crystal	symmetry	case	method	remark	zero phonon line (electron capture at charge 0) [eV]	relaxation energy (electron capture at charge 0) [eV]	mean phonon energy (electron capture at charge 0) [meV]	lower bound on the Huang Rhys factor (electron capture at charge 0)	classical barrier to nonradiative capture (electron capture at charge 0) [eV]	emission peak if radiative (electron capture at charge 0) [eV]
InAl7N8	Cm	Zn on In's site, an ordered alloy	HSE06	a charge may not be stable; a lower state may be missing; not checked against measurements	3.70	0.61	73	8.4	3.87	3.08